Formula & Space group & System & Theory & Remark & Result \\
\hline
SiH2(SiH3)-SiH3 + HO2⁻ reaction in water (Si–Si bond oxidation, silicon cluster model) & - & 3 further explicit waters, etchant at 1 mol/L, multistep oxidation & ωB97M-V/C-PCM//B3LYP-D4 & this method missed its lab check & Gibbs energy of activation at 25 °C taken as the largest increase from the reactants or any preceding minimum 42.4 kJ/mol; log10 of the reaction rate per bond in 1/s from the Eyring equation at 25 °C with 1 M etchant 5.4 \\
gas-phase reaction MoCl5(NMe3) → MoCl5 + NMe3 & - & - & a collision-limit estimate on ωB97M(2)//PBE0-D3(BJ) & not checked against measurements & log10 of the upper-bound first-order rate constant (s⁻¹) in the high-pressure limit at 200 °C 7.9; log10 of the upper-bound first-order rate constant (s⁻¹) in the high-pressure limit at 300 °C 9.7; log10 of the upper-bound first-order rate constant (s⁻¹) in the high-pressure limit at 400 °C 11.0 \\
amorphous In-Ga-Zn oxide (In:Ga:Zn = 4:1:1) & - & - & DFT (r2SCAN) & a learned potential made the glass & P(CN = 3) for Zn 4 %; P(CN = 4) for Zn 63 %; P(CN = 5) for Zn 31 %; P(CN = 6) for Zn 2 % \\
solid Sn(C7H5O2)(Me)3 (C7H5O2 has SMILES O=c1cccccc1[O-]) & - & molecular crystal, space group P21/c, 4 formula units per primitive cell & r2SCAN+rVV10//rev-vdW-DF2 & the same calculation in rev-vdW-DF2 missed its lab check on differences between like compounds & static sublimation energy without vibrational contributions 107.5 kJ/mol; ΔH_subl at 298 K (est., static energy less 2RT) 102.5 kJ/mol \\
monoclinic ZrO2 & - & H–O defect pair (H_{i}–O_{i}), in its lowest form at each charge & DD-r2SCAN & not checked against measurements & P_min (q = -1, EF at VBM), lowest principal value of the elastic dipole tensor Pij (P > 0 for expansion) 3.2 eV; intermediate principal value of the elastic dipole tensor (positive = expansive) for charge state -1, Fermi level at the VBM 5.4 eV; largest eigenvalue of the defect force-dipole tensor at charge -1, with the Fermi level at the valence band edge (positive when the defect expands the lattice) 10.3 eV \\
a-SiO2 slab with 4.1 surface OH per nm² & - & reaction [C2F3O2]* + Mo(CO)6 → [C2F3O2]Mo(CO)5* + CO at a full inhibitor layer of CF3COOH (bound by CF3COOH + OH* → C2O2F3* + H2O; 3.4 per nm²), less one molecule per cell,, 1.45 nm² cell & rev-vdW-DF2//r2SCAN+rVV10 & not checked against measurements; one patch of a glass that a learned potential made; the slab has a lower form & ΔE, separated reactants → adsorbed products 0.71 eV \\
CoAl in amorphous form & - & melt-quenched, begun with parallel moments & DFT (PBEsol) & a learned potential made the glass & rough relative contribution of cobalt to the PDOS at the Fermi level 98 %; rough relative contribution of aluminum to the PDOS at the Fermi level 2 % \\
SiH3(ads) on Si0.5Ge0.5(100)-(2×1)-H, with two H per dimer, one on each atom & - & coverage 0.82 per nm², intact & r2SCAN+rVV10 & one random arrangement of the alloy; at best metastable, as a reacted form is lower in r2SCAN+rVV10; a bond of the surface opens & adsorption-induced deformation energy of the surface 2.26 eV; adsorbate preparation energy 0.02 eV; adsorbate-surface interaction energy relative to the deformed fragments -3.20 eV; nonlocal dispersion contribution to the adsorption energy -0.16 eV; ZPE change on adsorption 0.10 eV; highest harmonic wavenumber of the adsorbate 2198 cm⁻¹ \\
the gas-phase reaction AsI2 → AsI + I & - & - & a collision-limit estimate on CCSD(T)//PBE0-D3(BJ) & not checked against measurements & log10 of the upper-bound first-order rate constant (s⁻¹) in the high-pressure limit at 200 °C -4.9; log10 of the upper-bound first-order rate constant (s⁻¹) in the high-pressure limit at 300 °C -1.4; log10 of the upper-bound first-order rate constant (s⁻¹) in the high-pressure limit at 400 °C 1.1 \\
metal-insulator-metal stack (monoclinic HfO2(001), TaN(001) electrodes) & - & N atom (bonded to 6 Ta at 2.12 to 2.40 Å; 2.2 Å into the electrode from the electrode's outer plane) in a stack & r2SCAN ΔSCF & atoms' shifts narrowly missed their lab check; one small model of the interface; the stack has a lower, rebuilt form & BE(N 1s) from the Fermi level after calibration against a single measured line 398.06 eV; EB(N 1s) − mean EB(N 1s, electrode interior) 0.35 eV \\
the gas-phase dissociative electron attachment e⁻ + SiBr(NMe2) → Si(NMe2)⁻ + Br & - & - & ωB97M-V//ωB97X-D3(BJ) & not checked against measurements; a ground state's spin is unsure & thermochemical threshold at 0 K 3.77 eV \\
gaseous Mg(tBu)Cl & - & - & PBE0-D3(BJ) & - & Mg-L bond length (L bound through C) 2.111 Å; Mg-L bond length (L bound through Cl) 2.196 Å; IAO atomic charge at the Mg centre 1.44 e; net Bader charge on the Mg center 1.58 e \\
amorphous InGaZnO4 cooled from the melt at 270 K/ps & - & Zn atom (neighbours O at 1.99, 2.00, 2.05 and 2.05 Å; nearest metal Zn at 2.94 Å), defect-free, quenched sample 4 & DFT (r2SCAN) & not checked against measurements; a learned potential made the glass & initial-state Zn 1s core-level binding energy shift relative to the Zn average in the defect-free film 0.02 eV \\
4H-SiC & P63mc, hexagonal & Cl–Si defect pair (ClC–SiC), 4H polytype, charge +1, Cs symmetry, local vibrational mode: the 2nd highest of 3, in a phonon gap & PBEsol at r2SCAN's lattice & its lab check passed, but had no case like this; the structure may be metastable in r2SCAN & ν_harm 663 cm⁻¹ \\
the gas-phase dissociation AuF⁻ → Au + F⁻ & - & - & ωB97M-V//ωB97X-D3(BJ) & not checked against measurements & ΔE_diss(0 K) 1.77 eV \\
gaseous Si2H3 & - & name: disilenyl radical & ωB97M-V//ωB97X-D3(BJ) & - & contribution of silicon 3p atomic orbitals to the molecular orbital that loses an electron on vertical ionization 94 %; hole-orbital weight outside the occupied free-atom shells (vertical ionization) 6 %; r_rms (ionized orbital, vertical ionization) 1.8 Å \\